ωB97M-V/SMD//B3LYP-D4 predicts that the cleavage of the Si–O bond by aqueous F⁻ in the Si(OH)3-OSiH3 cluster model of SiO2 (6 further explicit waters, etchant at 1 mol/L, associative path) (remark: this method missed its lab check) has a gas-phase electronic part of the Gibbs energy barrier at 25 °C of -76.0 kJ/mol, a continuum solvation part of the Gibbs energy barrier at 25 °C of 57.4 kJ/mol, a zero-point part of the Gibbs energy barrier at 25 °C of 15.0 kJ/mol, a thermal enthalpy part of the Gibbs energy barrier at 25 °C of -4.6 kJ/mol and an entropic (-TΔS) part of the Gibbs energy barrier at 25 °C of 65.1 kJ/mol. r2SCAN+rVV10 gives a freestanding Al2O3 thin film with (001) surfaces and 6 cation layers derived from the bulk θ structure (C2/m) (indexed on a 11.8 × 2.9 × 5.6 Å cell, 2×1 cell, with 1 NH3 taken up on each face per 34 Å² cell) (remark: not checked against measurements) a surface energy (mean of both faces, relative to the crystal and free NH3 at 0 K) of 1.35 J/m², an energy relative to the bulk α (corundum, R-3c) phase and free NH3 at 0 K of 316.7 meV per cation, an energy of the crystal that it was cut from relative to the bulk α (corundum, R-3c) phase of 76.9 meV per cation and an energy change from the bare film (per NH3 taken up, negative if favorable) of -2.940 eV. optB88-vdW//rev-vdW-DF2 predicts that splitting of chemisorbed Mo(C6H6) into a molybdenum adatom and adsorbed C6H6 on Mo(110) (remark: this method puts whole depositions too far uphill) has a reaction energy (each species adsorbed separately) of -0.05 eV. LAK on r2SCAN geometries gives an O atom (bonded to 3 Ga; 2.87 Å from the defect) at interstitial H (charge +1; as a hydroxyl; nearest metals Ga at 2.3 Å, Ga at 2.6 Å, Ga at 2.6 Å, Ga at 2.7 Å and Ga at 2.9 Å) in amorphous indium-gallium oxide (1:5 In:Ga) (remark: such values missed their lab check; a learned potential made the glass) a quadrupole coupling C_Q of ¹⁷O of 3.24 MHz. LAK on r2SCAN geometries gives a Ga atom (bonded to 4 O; 2.98 Å from the defect) at an O vacancy (charge +2; the missing O was bonded to 3 In and 1 Zn; nearest metals In at 2.1 Å, Zn at 2.2 Å, In at 2.4 Å, In at 2.9 Å and Ga at 3.0 Å) in a-InGaZnO4 (remark: such values missed their lab check; a learned potential made the glass) a quadrupole coupling C_Q of ⁷¹Ga of -14.3 MHz. HSE06 on r2SCAN geometries gives an In atom (bonded to 6 O; 2.47 Å from the defect) at interstitial H (charge -1; as a hydroxyl; nearest metals In at 2.5 Å, Ga at 2.5 Å, In at 2.6 Å, In at 2.6 Å and In at 2.9 Å) in amorphous In-Ga oxide (In:Ga = 2:1) (remark: such values missed their lab check, which had only other elements; a learned potential made the glass; it may ionize in a larger cell; metals trap two of the electrons, and in HSE06 such forms are almost never as stable as charge +1; includes a lasting rearrangement of the glass) a quadrupole coupling C_Q of ¹¹⁵In of 256 MHz. PBE0-D3(BJ)//ωB97X-D3(BJ) predicts that the gas-phase dissociative ionization e⁻ + ZnEt(OEt) → ZnEt⁺ + OEt + 2 e⁻ (remark: not checked against measurements; a structure keeps a stray imaginary mode) has a thermochemical threshold energy at 0 K of 10.42 eV. transition-state theory on HSE06-D3(BJ)//r2SCAN+rVV10 predicts that HfCl4 adsorbed on a full inhibitor layer of 3-hexyne (bound by hexyne + H* → C6H11*; 2.8 per nm²), less one molecule per cell, on Cu2O(100) with 5.6 bridging OH per nm² (a model of copper's native oxide) (1.43 nm² cell) (remark: not checked against measurements; with estimated vibrations) has a Arrhenius activation energy of molecular desorption (250 °C) of 1.21 eV, a log10 of the rate constant of molecular desorption in s⁻¹ (150 °C) of 2.7, a log10 of the rate constant of molecular desorption in s⁻¹ (250 °C) of 5.5 and a log10 of the rate constant of molecular desorption in s⁻¹ (350 °C) of 7.3. PBEsol ΔSCF on r2SCAN+rVV10 geometries predicts that a Si atom (in Cl2H2NSi; bonded to N and 2 Cl, and to O of the surface) of the adsorbed product of the step O-SiCl3* + NH3 → O-SiCl2(NH2)* + HCl (earlier: SiCl4 binds at O-H and loses Cl as HCl) on hydroxylated α-cristobalite SiO2(101) (single silanols, 4.9 OH/nm²) (coverage 0.61 per nm²) (remark: not checked against measurements; the product may have lower forms) has a core-level Si 2p3/2 binding-energy shift (relative to Si bonded to 4 Cl in gaseous SiCl4) of -1.23 eV. transition-state theory on r2SCAN+rVV10 gives bis(ethylcyclopentadienyl)ruthenium adsorbed on a full inhibitor layer of N,N-dimethylaniline (bound by PhNMe2 → C8H10N* + ½ H2; 2.2 per nm²), less one molecule per cell, on bare (100) face of TiN (1.78 nm² cell) (remark: not checked against measurements; its electronic state is in doubt; with estimated vibrations) a Arrhenius activation energy of molecular desorption (250 °C) of 1.25 eV, a log10 of the prefactor of molecular desorption in s⁻¹ (250 °C) of 18.2, a log10 of the rate constant of molecular desorption in s⁻¹ (150 °C) of 3.3, a log10 of the rate constant of molecular desorption in s⁻¹ (250 °C) of 6.2 and a log10 of the rate constant of molecular desorption in s⁻¹ (350 °C) of 8.1. rev-vdW-DF2 gives CH3NH* dissociation into CH3* and NH* on the Al-terminated θ-CuAl2(001) surface a C-N distance in the transition state (breaking bond) of 2.19 Å, a magnitude of the transition state's imaginary frequency (rigid slab) of 555 cm-1, a net Bader charge on the adsorbate in the transition state of -1.43 e and a zero-point correction to the forward barrier of -0.17 eV. r2SCAN+rVV10 gives wurtzite-type AlN with zinc substituted on 16.7% and titanium on 16.7% of the cation sites (stress-free, one quasi-random Al32Zn8Ti8N48 cell) a mean Born effective charge of N (perpendicular to c) of -2.67 e and a mean Born effective charge of N (along c) of -2.85 e. r2SCAN gives Ru on Ge's site in zinc-blende GeSi (F-43m) a unpaired electrons (charge 0) of 0.0, a unpaired electrons (charge -1) of 1 and a local moment on the Ru atom (charge -1, in its PAW sphere) of 0.29 μB. PBEsol gives interstitial H in a stack of amorphous SiO2 between TaN(001) electrodes with 4.0 extra O per nm² (1.6 Å from the electrode's outer plane at interface 1, 8.0×10¹³ per cm²) (remark: one site in one model; not checked against measurements) a formation energy at the electrode's Fermi level (against H2 molecules) of 0.09 eV. transition-state theory on RPBE//r2SCAN+rVV10 gives the reaction SiH4(g) → SiH3* + H* (dissociative adsorption; SiH3 goes to the Ga adatom and H to the N rest atom) at an adatom and the nearest rest atom (bare Ga and bare N) on clean GaN(000-1) with a 2×2 Ga-adatom reconstruction (1.05 nm² cell) (remark: r2SCAN+rVV10 missed its lab check on barriers; a lower path may exist) a log10 of the rate of crossing the barrier in s⁻¹ (from the gas at 1 Torr, per free site, 700 °C) of 1.7, a log10 of the rate of crossing the barrier in s⁻¹ (from the gas at 1 Torr, per free site, 900 °C) of 2.0 and a log10 of the rate of crossing the barrier in s⁻¹ (from the gas at 1 Torr, per free site, 1100 °C) of 2.3. r2SCAN-D4/SMD//B3LYP-D4 gives the aqueous cleavage of the Si-O bond of Si(OSi(OH)3)2(OH)-OSi(OH)3 (a cluster model of SiO2) by water (3 further explicit waters, in pure water, associative path) (remark: this method missed its lab check) a Gibbs energy of the reactant complex relative to the separated reactants (25 °C) of -9.4 kJ/mol, a Gibbs energy of the intermediate relative to the separated reactants (adduct, 25 °C) of 63.4 kJ/mol, a Gibbs energy of the second transition state relative to the separated reactants (Si-O breaks and H transfer, 25 °C) of 69.0 kJ/mol and a Gibbs energy of the product complex relative to the separated reactants (25 °C) of 11.8 kJ/mol.